DFT results

compound  space group  case  method  result
hexagonal TlGaSSe  P6₃mc  +3.6% axial strain in the [112̄0] direction  HSE06+D3  theoretical E_g (direct) 0.774 eV; strain energy 6.780 meV atom⁻¹; uniaxial normal stress (compression negative) 2.302 GPa
cubic K₃NaNb₄O₁₂  Im3̄m  -3.6% biaxial strain in (111), no Poisson relaxation  M11  theoretical E_g (direct) 8.524 eV